Computed values

Calculations on NbMnFeGe (space group F-43m) with DFT-r2SCAN yield an absorption of a small sphere in water (400 to 700 nm) of 9.4 μm²/μm³ and an absorption of a small sphere in water (700 to 1350 nm) of 4.3 μm²/μm³.
Calculations on CaLa4Ag5 (space group P4/mmm) with DFT-r2SCAN yield an absorption of a small sphere in water (400 to 700 nm) of 29 μm²/μm³ and an absorption of a small sphere in water (700 to 1350 nm) of 7.6 μm²/μm³.
With DFT-r2SCAN, we obtain for SrNiAuSn2 (space group P4/nmm) an absorption of a small sphere in water (400 to 700 nm) of 27 μm²/μm³ and an absorption of a small sphere in water (700 to 1350 nm) of 5.6 μm²/μm³.
With DFT-r2SCAN, we obtain for VMo8 (space group I4/mmm) an absorption of a small sphere in water (400 to 700 nm) of 9.3 μm²/μm³ and an absorption of a small sphere in water (700 to 1350 nm) of 4.0 μm²/μm³.
Calculations on Hf2InN (space group R3m) with DFT-r2SCAN yield an absorption of a small sphere in water (400 to 700 nm) of 14 μm²/μm³ and an absorption of a small sphere in water (700 to 1350 nm) of 5.0 μm²/μm³.
Calculations on CrTiN (space group P4/nmm) with DFT-r2SCAN yield an absorption of a small sphere in water (400 to 700 nm) of 13 μm²/μm³ and an absorption of a small sphere in water (700 to 1350 nm) of 6.8 μm²/μm³.
Calculations on La3Ru (space group Pnma) with DFT-r2SCAN yield an absorption of a small sphere in water (400 to 700 nm) of 16 μm²/μm³ and an absorption of a small sphere in water (700 to 1350 nm) of 4.7 μm²/μm³.
Calculations on Pu3Pd4 (space group R-3) with DFT-r2SCAN yield an absorption of a small sphere in water (400 to 700 nm) of 17 μm²/μm³ and an absorption of a small sphere in water (700 to 1350 nm) of 4.7 μm²/μm³.
Calculations on Ag3In (space group I4/mmm) with DFT-r2SCAN yield an absorption of a small sphere in water (400 to 700 nm) of 19 μm²/μm³ and an absorption of a small sphere in water (700 to 1350 nm) of 1.8 μm²/μm³.
Calculations on SrPdCd2 (space group Cmcm) with DFT-r2SCAN yield an absorption of a small sphere in water (400 to 700 nm) of 28 μm²/μm³ and an absorption of a small sphere in water (700 to 1350 nm) of 4.4 μm²/μm³.
With DFT-r2SCAN, we obtain for yttrium hypocarbide (Y2C) (space group Fd-3m) an absorption of a small sphere in water (400 to 700 nm) of 19 μm²/μm³ and an absorption of a small sphere in water (700 to 1350 nm) of 7.9 μm²/μm³.
Calculations on Ca2PdSn (space group Amm2) with DFT-r2SCAN yield an absorption of a small sphere in water (400 to 700 nm) of 25 μm²/μm³ and an absorption of a small sphere in water (700 to 1350 nm) of 6.2 μm²/μm³.
With DFT-r2SCAN, we obtain for Ta5GaAlSn (space group Fmmm) an absorption of a small sphere in water (400 to 700 nm) of 12 μm²/μm³ and an absorption of a small sphere in water (700 to 1350 nm) of 4.7 μm²/μm³.
With DFT-r2SCAN, we obtain for La2Pd3GaSi4 (space group P-4m2) an absorption of a small sphere in water (400 to 700 nm) of 16 μm²/μm³ and an absorption of a small sphere in water (700 to 1350 nm) of 6.9 μm²/μm³.
Calculations on Ti2Ta2C3 (space group C2/m) with DFT-r2SCAN yield an absorption of a small sphere in water (400 to 700 nm) of 14 μm²/μm³ and an absorption of a small sphere in water (700 to 1350 nm) of 5.2 μm²/μm³.
Calculations on ordered SrSn0.25Si0.75 (space group Pmm2) with DFT-r2SCAN yield an absorption of a small sphere in water (400 to 700 nm) of 10 μm²/μm³ and an absorption of a small sphere in water (700 to 1350 nm) of 6.6 μm²/μm³.
Calculations on CsCl-type iron rhodium with DFT-r2SCAN yield an absorption of a small sphere in water (400 to 700 nm) of 9.2 μm²/μm³ and an absorption of a small sphere in water (700 to 1350 nm) of 5.0 μm²/μm³.
Calculations on Pd3Ag4Au4 (space group Amm2) with DFT-r2SCAN yield an absorption of a small sphere in water (400 to 700 nm) of 23 μm²/μm³ and an absorption of a small sphere in water (700 to 1350 nm) of 5.9 μm²/μm³.
With DFT-r2SCAN, we obtain for BaIn4 (space group C2/m) an absorption of a small sphere in water (400 to 700 nm) of 12 μm²/μm³ and an absorption of a small sphere in water (700 to 1350 nm) of 4.3 μm²/μm³.
With DFT-r2SCAN, we obtain for Pt2MnGa (space group P4/mmm) an absorption of a small sphere in water (400 to 700 nm) of 14 μm²/μm³ and an absorption of a small sphere in water (700 to 1350 nm) of 4.8 μm²/μm³.
Calculations on CaPtN (space group P42/mmc) with DFT-r2SCAN yield an absorption of a small sphere in water (400 to 700 nm) of 32 μm²/μm³ and an absorption of a small sphere in water (700 to 1350 nm) of 4.3 μm²/μm³.
Calculations on Mg3Zn8Sn (space group P3m1) with DFT-r2SCAN yield an absorption of a small sphere in water (400 to 700 nm) of 5.1 μm²/μm³ and an absorption of a small sphere in water (700 to 1350 nm) of 1.6 μm²/μm³.
With DFT-r2SCAN, we obtain for Ca2Ni4ZnP3 (space group P-4m2) an absorption of a small sphere in water (400 to 700 nm) of 27 μm²/μm³ and an absorption of a small sphere in water (700 to 1350 nm) of 7.3 μm²/μm³.
With DFT-r2SCAN, we obtain for Zr5CuAl2 (space group Pbam) an absorption of a small sphere in water (400 to 700 nm) of 15 μm²/μm³ and an absorption of a small sphere in water (700 to 1350 nm) of 4.6 μm²/μm³.